First-principles data

[LAK on r2SCAN geometries] amorphous In-Zn-O with In:Zn = 2:1, In atom (bonded to 5 O at 2.07 to 2.34 Å), undefected host, quenched structure no. 6 (remark: such values missed their lab check, which had only other elements; a learned potential made the glass): indium-115 quadrupolar coupling C_Q = 165 MHz
[LAK on r2SCAN geometries] amorphous In-Ga-Zn-O (In:Ga:Zn = 1:1:2), In atom (bonded to 5 O and 1 H; to 6 O without the defect; 1.91 Å from the defect) at an O vacancy holding one H (charge -1; as H on metal; the missing O was bonded to 2 In and 2 Zn; nearest metals Zn at 1.9 Å, In at 2.1 Å, Zn at 2.7 Å, In at 3.0 Å and Ga at 3.2 Å) (remark: such values missed their lab check, which had only other elements; a learned potential made the glass; metals trap two of the electrons, and in HSE06 such forms are almost never as stable as charge +1): indium-115 quadrupolar coupling C_Q = -172 MHz
[r2SCAN with semicore states] amorphous In-Ga-Zn-O (In:Ga:Zn = 10:1:1), In atom (bonded to 5 O at 2.03 to 2.27 Å), undefected host, quenched structure no. 7 (remark: such values missed their lab check, which had only other elements; a learned potential made the glass): indium-115 quadrupolar coupling C_Q = 121 MHz
[HSE06 on r2SCAN geometries] amorphous In-Ga-Zn oxide (In:Ga:Zn = 1:2:1), In atom (bonded to 5 O; 3.31 Å from the defect) at interstitial H (charge +1; as a hydroxyl; nearest metals Ga at 2.4 Å, Ga at 2.8 Å, Ga at 2.8 Å, Zn at 2.8 Å and Ga at 2.9 Å) (remark: such values missed their lab check, which had only other elements; a learned potential made the glass; includes a lasting rearrangement of the glass): indium-115 quadrupolar coupling C_Q = -114 MHz
[HSE06 on r2SCAN geometries] amorphous In-Ga-Zn oxide (In:Ga:Zn = 2:1:2), In atom (neighbours O at 1.99, 2.02, 2.15 and 2.18 Å; nearest metal Zn at 3.09 Å; 1.69 Å from the defect) at an O vacancy (charge +2; the missing O was bonded to 2 In and 1 Zn; nearest metals In at 1.7 Å, In at 2.4 Å, Zn at 2.8 Å, Ga at 3.1 Å and Zn at 3.5 Å) (remark: such values missed their lab check, which had only other elements; a learned potential made the glass): indium-115 quadrupolar coupling C_Q = -474 MHz, asymmetry parameter of the nuclear quadrupole interaction = 0.49
[r2SCAN with semicore states] amorphous In-Ga-Zn-O (In:Ga:Zn = 5:1:3), In atom (bonded to 6 O at 2.10 to 2.31 Å), undefected host, quenched structure no. 5 (remark: such values missed their lab check, which had only other elements; a learned potential made the glass): indium-115 quadrupolar coupling C_Q = -147 MHz
[LAK on r2SCAN geometries] amorphous In-Ga-Zn-O (In:Ga:Zn = 4:1:1), In atom (bonded to 5 O; 2.79 Å from the defect) at an O vacancy holding two H (charge +2; as one H on metal and a hydroxyl; the missing O was bonded to 3 In; nearest metals In at 2.1 Å, In at 2.1 Å, In at 2.2 Å, In at 3.0 Å and In at 3.5 Å) (remark: such values missed their lab check, which had only other elements; a learned potential made the glass; the structure isn't a minimum in HSE06): indium-115 quadrupolar coupling C_Q = 113 MHz
[LAK on r2SCAN geometries] amorphous In-Ga-Zn-O (In:Ga:Zn = 3:2:1), In atom (bonded to 5 O at 2.06 to 2.15 Å), undefected host, quenched structure no. 6 (remark: such values missed their lab check, which had only other elements; a learned potential made the glass): indium-115 quadrupolar coupling C_Q = 194 MHz
[LAK on r2SCAN geometries] amorphous In-Zn-O with In:Zn = 5:1, In atom (bonded to 6 O; 3.90 Å from the defect) at an O vacancy (charge +2; the missing O was bonded to 1 In and 2 Zn; nearest metals In at 2.2 Å, Zn at 2.3 Å, Zn at 2.5 Å, In at 3.2 Å and In at 3.7 Å) (remark: such values missed their lab check, which had only other elements; a learned potential made the glass): indium-115 quadrupolar coupling C_Q = 333 MHz
[LAK on r2SCAN geometries] amorphous In-Ga-Zn-O (In:Ga:Zn = 2:3:1), In atom (bonded to 6 O at 2.10 to 2.47 Å), undefected host, quenched structure no. 8 (remark: such values missed their lab check, which had only other elements; a learned potential made the glass): indium-115 quadrupolar coupling C_Q = 224 MHz
[HSE06 on r2SCAN geometries] amorphous In-Zn-O with In:Zn = 1:1, In atom (bonded to 6 O; 3.71 Å from the defect) at interstitial H (charge -1; as H on metal; nearest metals Zn at 1.7 Å, In at 1.9 Å, Zn at 2.9 Å, Zn at 3.3 Å and Zn at 3.4 Å) (remark: such values missed their lab check, which had only other elements; a learned potential made the glass; usually not the lowest form at this charge; includes a lasting rearrangement of the glass): indium-115 quadrupolar coupling C_Q = 78 MHz
[HSE06 on r2SCAN geometries] amorphous-phase In2O3, In atom (bonded to 5 O; to 6 O without the defect; 2.24 Å from the defect) at an O vacancy (charge +2; the missing O was bonded to 4 In; nearest metals In at 2.2 Å, In at 2.6 Å, In at 2.7 Å, In at 2.8 Å and In at 3.6 Å) (remark: such values missed their lab check, which had only other elements; a learned potential made the glass; includes a lasting rearrangement of the glass): indium-115 quadrupolar coupling C_Q = 174 MHz